First-principles data

Calculations on an O atom (bonded to 3 Ga; 3.55 Å from the defect) at an O vacancy holding one H (charge -1; as H on metal; the missing O was bonded to 1 In, 1 Ga and 1 Zn; nearest metals In at 1.8 Å, Zn at 2.1 Å, Ga at 2.3 Å, In at 3.2 Å and In at 3.3 Å) in amorphous In-Ga-Zn-O (In:Ga:Zn = 2:3:1) with r²SCAN (remark: not checked against measurements; a learned potential made the glass; it may ionize in a larger cell; metals trap two of the electrons, and in HSE06 such forms are almost never as stable as charge +1; includes a lasting rearrangement of the glass; without the cell's charged background, about 0.2 eV higher per unit of positive charge; with the core hole its sign may differ) yield a ΔE$_{B}$(O 1s, initial state) with respect to the pristine-film O average of 0.41 eV and an initial-state chemical shift of the O 1s XPS binding energy from the same atom's defect-free value of -0.11 eV. Calculations on an O atom (bonded to 2 In and 2 Zn; 3.22 Å from the defect) at an O vacancy with one H 3.5 Å away (charge -1; as H on metal; the missing O was bonded to 3 In and 1 Ga; the metals nearest to the vacant site are In at 1.6 Å, In at 1.8 Å, In at 2.2 Å, Zn at 3.5 Å and Ga at 3.6 Å) in a-InGaZnO$_{4}$ with r²SCAN (remark: not checked against measurements; a learned potential made the glass; metals trap two of the electrons, and in HSE06 such forms are almost never as stable as charge +1; without the cell's charged background, about 0.2 eV higher per unit of positive charge; with the core hole its sign may differ) yield a ΔE$_{B}$(O 1s, initial state) with respect to the pristine-film O average of 0.32 eV and an initial-state chemical shift of the O 1s XPS binding energy from the same atom's defect-free value of -0.05 eV. With r²SCAN, we obtain for an O atom (bonded to 1 In, 1 Ga and 2 Zn; 3.10 Å from the defect) at interstitial H (charge +1; as a hydroxyl; nearest metals Ga at 2.2 Å, Ga at 2.4 Å, Zn at 2.5 Å, In at 3.0 Å and In at 3.0 Å) in amorphous In-Ga-Zn-O (In:Ga:Zn = 3:2:1) (remark: not checked against measurements; a learned potential made the glass; without the cell's charged background, about 0.2 eV higher per unit of positive charge; with the core hole its sign may differ) a ΔE$_{B}$(O 1s, initial state) with respect to the pristine-film O average of 0.58 eV and an initial-state chemical shift of the O 1s XPS binding energy from the same atom's defect-free value of 0.04 eV. With r²SCAN, we obtain for an O atom (bonded to 1 In, 1 Ga and 1 Zn; to 2 In, 1 Ga and 1 Zn without the defect; 2.63 Å from the defect) at an O vacancy with one H 3.1 Å away (charge -1; as H on metal; the missing O was bonded to 1 In, 1 Ga and 2 Zn; the metals nearest to the vacant site are In at 1.7 Å, In at 2.1 Å, Zn at 2.2 Å, Ga at 2.7 Å and Zn at 3.2 Å) in amorphous In-Ga-Zn-O (In:Ga:Zn = 1:1:2) (remark: not checked against measurements; a learned potential made the glass; metals trap two of the electrons, and in HSE06 such forms are almost never as stable as charge +1; includes a lasting rearrangement of the glass; without the cell's charged background, about 0.2 eV higher per unit of positive charge; with the core hole its sign may differ) a ΔE$_{B}$(O 1s, initial state) with respect to the pristine-film O average of -0.20 eV and an initial-state chemical shift of the O 1s XPS binding energy from the same atom's defect-free value of -0.27 eV. With r²SCAN, we obtain for an O atom (bonded to 1 In and 3 Zn; 2.86 Å from the defect) at an O vacancy holding two H (charge +2; as one H on metal and a hydroxyl; the missing O was bonded to 2 In and 2 Zn; nearest metals Zn at 1.8 Å, In at 2.4 Å, In at 2.4 Å, Zn at 2.8 Å and Zn at 3.6 Å) in a-InZnO (In:Zn = 1:5) (remark: not checked against measurements; a learned potential made the glass; without the cell's charged background, about 0.2 eV higher per unit of positive charge; with the core hole its sign may differ) a ΔE$_{B}$(O 1s, initial state) with respect to the pristine-film O average of 0.31 eV and an initial-state chemical shift of the O 1s XPS binding energy from the same atom's defect-free value of 0.16 eV. Calculations on an O atom (bonded to 1 In, 1 Ga and 1 Zn; 2.69 Å from the defect) at interstitial H (charge -1; as H on metal; nearest metals Zn at 1.7 Å, Zn at 1.9 Å, Zn at 2.5 Å, Zn at 2.8 Å and Zn at 3.1 Å) in amorphous In-Ga-Zn oxide (In:Ga:Zn = 2:1:3) with r²SCAN (remark: not checked against measurements; a learned potential made the glass; usually not the lowest form at this charge; includes a lasting rearrangement of the glass; without the cell's charged background, about 0.2 eV higher per unit of positive charge; with the core hole its sign may differ) yield a ΔE$_{B}$(O 1s, initial state) with respect to the pristine-film O average of -0.12 eV and an initial-state chemical shift of the O 1s XPS binding energy from the same atom's defect-free value of -0.17 eV. With r²SCAN, we obtain for an O atom (bonded to 3 In; 3.66 Å from the defect) at an O vacancy holding one H (charge +1; as H on metal; the missing O was bonded to 1 In and 3 Ga; nearest metals Ga at 1.9 Å, Ga at 1.9 Å, Ga at 2.2 Å, In at 2.3 Å and Ga at 3.4 Å) in a-InGaO (In:Ga = 1:2) (remark: not checked against measurements; a learned potential made the glass; without the cell's charged background, about 0.2 eV higher per unit of positive charge; with the core hole its sign may differ) a ΔE$_{B}$(O 1s, initial state) with respect to the pristine-film O average of -0.51 eV and an initial-state chemical shift of the O 1s XPS binding energy from the same atom's defect-free value of 0.04 eV. Calculations on an O atom (bonded to 3 In and 1 Ga; to 4 In without the defect; 3.54 Å from the defect) at interstitial H (charge -1; as a hydroxyl; nearest metals Ga at 2.4 Å, Ga at 2.6 Å, Ga at 2.6 Å, In at 2.7 Å and In at 3.4 Å) in amorphous In-Ga oxide (In:Ga = 1:1) with r²SCAN (remark: not checked against measurements; a learned potential made the glass; metals trap two of the electrons, and in HSE06 such forms are almost never as stable as charge +1; without the cell's charged background, about 0.2 eV higher per unit of positive charge; with the core hole its sign may differ) yield a ΔE$_{B}$(O 1s, initial state) with respect to the pristine-film O average of -0.11 eV and an initial-state chemical shift of the O 1s XPS binding energy from the same atom's defect-free value of -0.24 eV. Calculations on an O atom (bonded to 3 In; 1.64 Å from the defect) at interstitial H (charge -1; as a hydroxyl; nearest metals In at 2.6 Å, In at 2.8 Å, In at 2.8 Å, In at 2.8 Å and In at 2.8 Å) in a-InZnO (In:Zn = 5:1) with r²SCAN (remark: not checked against measurements; a learned potential made the glass; it may ionize in a larger cell; metals trap two of the electrons, and in HSE06 such forms are almost never as stable as charge +1; includes a lasting rearrangement of the glass; without the cell's charged background, about 0.2 eV higher per unit of positive charge; with the core hole its sign may differ) yield a ΔE$_{B}$(O 1s, initial state) with respect to the pristine-film O average of 0.07 eV and an initial-state chemical shift of the O 1s XPS binding energy from the same atom's defect-free value of 0.25 eV. Calculations on an O atom (bonded to 4 In; 3.04 Å from the defect) at an O vacancy (charge 0; the missing O was bonded to 4 In; nearest metals In at 1.9 Å, In at 2.0 Å, In at 2.4 Å, In at 2.5 Å and In at 3.6 Å) in amorphous In2O3 with r²SCAN (remark: not checked against measurements; a learned potential made the glass; it may ionize in a larger cell; with the core hole its sign may differ) yield a ΔE$_{B}$(O 1s, initial state) with respect to the pristine-film O average of -0.09 eV and an initial-state chemical shift of the O 1s XPS binding energy from the same atom's defect-free value of 0.14 eV. Calculations on an O atom (bonded to 2 Ga and 1 Zn; 3.56 Å from the defect) at interstitial H (charge -1; as a hydroxyl; nearest metals Zn at 2.4 Å, Zn at 2.4 Å, Zn at 2.5 Å, Zn at 2.6 Å and Ga at 2.7 Å) in amorphous Ga-Zn oxide (Ga:Zn = 1:1) with r²SCAN (remark: not checked against measurements; a learned potential made the glass; metals trap two of the electrons; includes a lasting rearrangement of the glass; without the cell's charged background, about 0.2 eV higher per unit of positive charge; with the core hole its sign may differ) yield a ΔE$_{B}$(O 1s, initial state) with respect to the pristine-film O average of 0.20 eV and an initial-state chemical shift of the O 1s XPS binding energy from the same atom's defect-free value of 0.00 eV. Calculations on an O atom (bonded to 1 Ga and 2 Zn; 3.93 Å from the defect) at interstitial H (charge +1; as a hydroxyl; nearest metals Zn at 2.4 Å, Zn at 2.5 Å, Zn at 2.6 Å, Zn at 2.6 Å and Ga at 2.8 Å) in a-GaZnO (Ga:Zn = 1:5) with r²SCAN (remark: not checked against measurements; a learned potential made the glass; without the cell's charged background, about 0.2 eV higher per unit of positive charge; with the core hole its sign may differ) yield a ΔE$_{B}$(O 1s, initial state) with respect to the pristine-film O average of -0.26 eV and an initial-state chemical shift of the O 1s XPS binding energy from the same atom's defect-free value of 0.13 eV. Calculations on an O atom (of a hydroxyl; neighbours Zn at 1.88 Å (which has 4 O), In at 2.13 Å (5 O); H at 1.016 Å; 1.02 Å from the defect) at interstitial H (charge +1; as a hydroxyl; nearest metals Zn at 2.3 Å, In at 2.7 Å, Zn at 2.8 Å, In at 2.9 Å and Zn at 3.0 Å) in a-InZnO (In:Zn = 1:2) with r²SCAN (remark: not checked against measurements; a learned potential made the glass; includes a lasting rearrangement of the glass; without the cell's charged background, about 0.2 eV higher per unit of positive charge; with the core hole its sign may differ) yield a ΔE$_{B}$(O 1s, initial state) with respect to the pristine-film O average of 0.34 eV and an initial-state chemical shift of the O 1s XPS binding energy from the same atom's defect-free value of 0.68 eV. With r²SCAN, we obtain for an O atom (bonded to 1 Ga and 2 Zn; 3.71 Å from the defect) at interstitial H (charge +1; as a hydroxyl; nearest metals Ga at 2.3 Å, Zn at 2.5 Å, Zn at 2.5 Å, Ga at 2.9 Å and Ga at 3.1 Å) in amorphous Ga-Zn oxide (Ga:Zn = 2:1) (remark: not checked against measurements; a learned potential made the glass; without the cell's charged background, about 0.2 eV higher per unit of positive charge; with the core hole its sign may differ) a ΔE$_{B}$(O 1s, initial state) with respect to the pristine-film O average of -0.04 eV and an initial-state chemical shift of the O 1s XPS binding energy from the same atom's defect-free value of 0.08 eV. With r²SCAN, we obtain for an O atom (bonded to 3 Ga; 3.35 Å from the defect) at interstitial H (charge -1; as H on metal; nearest metals Zn at 1.6 Å, Ga at 1.8 Å, Ga at 2.6 Å, Ga at 3.2 Å and In at 3.2 Å) in amorphous In-Ga-Zn-O (In:Ga:Zn = 1:2:1) (remark: not checked against measurements; a learned potential made the glass; usually not the lowest form at this charge; includes a lasting rearrangement of the glass; without the cell's charged background, about 0.2 eV higher per unit of positive charge; with the core hole its sign may differ) a ΔE$_{B}$(O 1s, initial state) with respect to the pristine-film O average of 0.02 eV and an initial-state chemical shift of the O 1s XPS binding energy from the same atom's defect-free value of -0.22 eV. With r²SCAN, we obtain for an O atom (bonded to 3 Ga; 3.83 Å from the defect) at interstitial H (charge +1; as a hydroxyl; nearest metals Ga at 2.3 Å, Zn at 2.4 Å, Zn at 2.8 Å, Ga at 3.0 Å and Ga at 3.3 Å) in a-GaZnO (Ga:Zn = 5:1) (remark: not checked against measurements; a learned potential made the glass; without the cell's charged background, about 0.2 eV higher per unit of positive charge; with the core hole its sign may differ) a ΔE$_{B}$(O 1s, initial state) with respect to the pristine-film O average of 0.12 eV and an initial-state chemical shift of the O 1s XPS binding energy from the same atom's defect-free value of 0.06 eV. Calculations on an O atom (bonded to 3 In and 1 Ga; 3.47 Å from the defect) at an O vacancy (charge +2; the missing O was bonded to 2 In and 1 Ga; nearest metals Ga at 2.0 Å, In at 2.3 Å, In at 2.6 Å, Ga at 2.9 Å and Ga at 3.7 Å) in a-InGaO (In:Ga = 2:1) with r²SCAN (remark: not checked against measurements; a learned potential made the glass; without the cell's charged background, about 0.2 eV higher per unit of positive charge; with the core hole its sign may differ) yield a ΔE$_{B}$(O 1s, initial state) with respect to the pristine-film O average of -0.16 eV and an initial-state chemical shift of the O 1s XPS binding energy from the same atom's defect-free value of 0.05 eV. With r²SCAN, we obtain for an O atom (bonded to 1 In and 2 Ga; 2.66 Å from the defect) at an O vacancy holding two H (charge 0; as two H on metals; the missing O was bonded to 1 In and 2 Ga; nearest metals Ga at 2.0 Å, In at 2.0 Å, Ga at 2.4 Å, Ga at 3.0 Å and Ga at 3.2 Å) in a-InGaO (In:Ga = 1:5) (remark: not checked against measurements; a learned potential made the glass; with the core hole its sign may differ) a ΔE$_{B}$(O 1s, initial state) with respect to the pristine-film O average of -0.49 eV and an initial-state chemical shift of the O 1s XPS binding energy from the same atom's defect-free value of 0.07 eV. With r²SCAN, we obtain for an O atom (bonded to 1 In and 3 Zn; 3.47 Å from the defect) at an O vacancy (charge 0; the missing O was bonded to 3 Zn; nearest metals Zn at 1.6 Å, Zn at 1.7 Å, Zn at 2.1 Å, Zn at 3.0 Å and Zn at 3.0 Å) in amorphous In-Ga-Zn oxide (In:Ga:Zn = 1:1:4) (remark: not checked against measurements; a learned potential made the glass; with the core hole its sign may differ) a ΔE$_{B}$(O 1s, initial state) with respect to the pristine-film O average of 0.18 eV and an initial-state chemical shift of the O 1s XPS binding energy from the same atom's defect-free value of -0.10 eV. Calculations on an O atom (bonded to 3 Ga; 2.95 Å from the defect) at an O vacancy holding one H (charge -1; as H on metal; the missing O was bonded to 1 In, 1 Ga and 1 Zn; nearest metals Zn at 2.2 Å, Ga at 2.2 Å, In at 2.5 Å, Ga at 2.8 Å and Zn at 3.1 Å) in amorphous In-Ga-Zn-O (In:Ga:Zn = 1:4:1) with r²SCAN (remark: not checked against measurements; a learned potential made the glass; it may ionize in a larger cell; metals trap two of the electrons, and in HSE06 such forms are almost never as stable as charge +1; without the cell's charged background, about 0.2 eV higher per unit of positive charge; with the core hole its sign may differ) yield a ΔE$_{B}$(O 1s, initial state) with respect to the pristine-film O average of 0.05 eV and an initial-state chemical shift of the O 1s XPS binding energy from the same atom's defect-free value of 0.17 eV. Calculations on an O atom (bonded to 2 In and 2 Zn; 3.35 Å from the defect) at an O vacancy (charge +2; the missing O was bonded to 3 In and 1 Zn; nearest metals In at 2.0 Å, Zn at 2.4 Å, In at 2.5 Å, In at 2.6 Å and Zn at 3.2 Å) in a-InZnO (In:Zn = 2:1) with r²SCAN (remark: not checked against measurements; a learned potential made the glass; without the cell's charged background, about 0.2 eV higher per unit of positive charge; with the core hole its sign may differ) yield a ΔE$_{B}$(O 1s, initial state) with respect to the pristine-film O average of 0.78 eV and an initial-state chemical shift of the O 1s XPS binding energy from the same atom's defect-free value of 0.23 eV. With r²SCAN, we obtain for an O atom (bonded to 4 In; 3.67 Å from the defect) at an O vacancy holding two H (charge +2; as one H on metal and a hydroxyl; the missing O was bonded to 2 In and 2 Ga; nearest metals Ga at 1.8 Å, In at 2.4 Å, Ga at 2.4 Å, In at 2.4 Å and Ga at 3.4 Å) in amorphous In-Ga oxide (In:Ga = 3:1) (remark: not checked against measurements; a learned potential made the glass; without the cell's charged background, about 0.2 eV higher per unit of positive charge; with the core hole its sign may differ) a ΔE$_{B}$(O 1s, initial state) with respect to the pristine-film O average of 0.01 eV and an initial-state chemical shift of the O 1s XPS binding energy from the same atom's defect-free value of 0.13 eV. With r²SCAN, we obtain for an O atom (bonded to 3 Ga; 3.62 Å from the defect) at an O vacancy (charge +2; the missing O was bonded to 3 Ga; nearest metals Ga at 2.3 Å, Ga at 2.3 Å, Ga at 2.5 Å, Ga at 3.1 Å and Ga at 3.1 Å) in a-Ga$_{2}$O$_{3}$ (remark: not checked against measurements; a learned potential made the glass; without the cell's charged background, about 0.2 eV higher per unit of positive charge; with the core hole its sign may differ) a ΔE$_{B}$(O 1s, initial state) with respect to the pristine-film O average of 0.45 eV and an initial-state chemical shift of the O 1s XPS binding energy from the same atom's defect-free value of 0.41 eV. Calculations on an O atom (bonded to 1 In and 3 Zn; 2.91 Å from the defect) at an O vacancy with one H 3.4 Å away (charge -1; as H on metal; the missing O was bonded to 3 In and 1 Zn; the metals nearest to the vacant site are In at 1.7 Å, Zn at 2.0 Å, Zn at 2.2 Å, Zn at 2.7 Å and Zn at 3.0 Å) in amorphous In-Zn oxide (In:Zn = 1:3) with r²SCAN (remark: not checked against measurements; a learned potential made the glass; it may ionize in a larger cell; metals trap two of the electrons, and in HSE06 such forms are almost never as stable as charge +1; without the cell's charged background, about 0.2 eV higher per unit of positive charge; with the core hole its sign may differ) yield a ΔE$_{B}$(O 1s, initial state) with respect to the pristine-film O average of -0.51 eV and an initial-state chemical shift of the O 1s XPS binding energy from the same atom's defect-free value of -0.15 eV.